Computed values

DD-RSH-CAM gives BaZn2O3 (space group Immm) (on the lattice of SrZn2O3) a theoretical smallest direct gap of 5.048 eV. HSE06 hybrid DFT gives 6H-SiC (+1.5% shear strain between [1-100] and [11-20]) a theoretical smallest direct gap of 4.112 eV, a hole mass (harmonic mean over directions) of 0.670 m_e, a median energy of the optical transitions of 8.897 eV, an energy relative to the unstrained cell of 1.487 meV/atom and a shear stress of 3.093 GPa. In the lab, SiC (6H, P63mc) shows a hole mass of 1 m_e (p-type, Hall measurements). In the lab, unstrained SiC (cubic, F-43m) shows a smallest direct gap of 6.0 eV (300 K). vdW-DF-cx gives GeAl2S4 (space group C2/m) a theoretical smallest direct gap of 1.400 eV. HSE06@PBE gives Li2HCl (space group R-3m) (+1% biaxial strain in the (0001) plane) a theoretical smallest direct gap of 5.074 eV. DFT (PBEsol) predicts that Hf3Sn2O10 (space group R-3m) has a theoretical smallest direct gap of 2.909 eV. DFT (PBEsol) gives Bi2Si3O9 (space group P63/m) (+1.2% uniaxial strain along [1-100]) a theoretical smallest direct gap of 3.476 eV. r2SCAN-L gives MgSe2 (space group C2/c) (remark: doubtful: the gap is so narrow that the bands may be crossed or inverted) a theoretical smallest direct gap of 0.187 eV. r2SCAN meta-GGA predicts that Ca2Ta2O7 (space group Fd-3m) has a theoretical smallest direct gap of 2.704 eV. optB88-vdW gives BaSbTe2F (space group C2/m) a theoretical smallest direct gap of 0.500 eV. DD-RSH-CAM predicts that ZnO (space group P3m1) (+2.4% uniaxial strain along [11-20]) has a theoretical smallest direct gap of 3.186 eV and a median energy of the optical transitions of 11.26 eV. Experimentally, unstrained ZnO (P63mc) has a band gap of 3.2 eV (300 K). GW (G0W0@r2SCAN) gives C10H12N2 (space group Cc) a theoretical smallest direct gap of 5.130 eV. HSE06 hybrid DFT gives a two-dimensional structure of GeSbGaTe4 a theoretical smallest direct gap of 0.791 eV. HSE06+D3 gives Ga7AlTe2Se6 (space group P3m1) a theoretical smallest direct gap of 1.687 eV. HSE06 hybrid DFT gives CuAgSbO3 (space group Pc) a theoretical smallest direct gap of 2.560 eV. HSE06 hybrid DFT predicts that CdAl2O4 (space group P21/m) (-1% biaxial strain in the (001) plane) has a theoretical smallest direct gap of 4.166 eV. DSH gives rhombohedral perovskite BiAlO3 (+2.4% uniaxial strain along [11-20], other dimensions held) a theoretical smallest direct gap of 4.938 eV. DFT (PBEsol) predicts that SrO2 (space group I4/mmm) (+2% uniaxial strain along [100]) has a theoretical smallest direct gap of 2.669 eV. HSE12 predicts that Ca5MgTe5S (space group Cm) (-0.75% biaxial strain in the (100) plane) has a theoretical smallest direct gap of 3.174 eV. GW (G0W0@r2SCAN) gives MgZnCo4S8 (space group F-43m) a theoretical smallest direct gap of 1.558 eV. DFT (PBEsol) gives zincblende AlAs (space group F-43m) a theoretical smallest direct gap of 1.896 eV. In experiments on it, the smallest direct gap is 3.02 eV. B3LYP predicts that Ge3P4 (space group P-43m) has a theoretical smallest direct gap of 1.481 eV. vdW-DF3-opt2 gives ordered Ga0.2Al0.8As (space group I-4m2) (+2% uniaxial strain along [110]) a theoretical smallest direct gap of 1.291 eV. AM05 predicts that BeCu2SiTe4 (space group I-42m) (remark: doubtful: the gap is so narrow that the bands may be crossed or inverted) has a theoretical smallest direct gap of 0.280 eV. DFT-LDA gives C6H6INO (space group P21) a theoretical smallest direct gap of 3.240 eV. DD-r2SCANH gives Cs2NaScCl6 double perovskite (+2% biaxial strain in the (001) plane, other dimensions held) a theoretical smallest direct gap of 7.765 eV. DFT-LDA predicts that Rb2InBiBr6 (space group Fm-3m) (on the lattice of Rb2InBiI6) has a theoretical smallest direct gap of 1.109 eV. HSE06 hybrid DFT gives PbCd2ZnSe4 (space group Cm) (+1.6% biaxial strain in the (010) plane, other dimensions held) a theoretical smallest direct gap of 1.873 eV, an energy relative to the unstrained cell of 4.091 meV/atom and a mean in-plane stress, positive in tension of 1.423 GPa. r2SCAN0 gives ordered MoTe0.25S1.75 (space group R3m) a theoretical smallest direct gap of 2.770 eV. M06-SX predicts that Ga5Al3Te3Se5 (space group P3m1) (at 0.5 GPa) has a theoretical smallest direct gap of 1.498 eV. HSE06 hybrid DFT predicts that B1 BeO has a theoretical smallest direct gap of 10.79 eV and a hole mass (harmonic mean over directions) of 0.907 m_e. When BeO (wurtzite, P63mc) is measured, the band gap is 10.5 eV (approximate value). HSE06 hybrid DFT gives ordered Cd0.5Hg0.5Se (space group P-4m2) a theoretical smallest direct gap of 0.677 eV. rev-vdW-DF2 gives RhTeBr (space group P3m1) a theoretical smallest direct gap of 1.046 eV.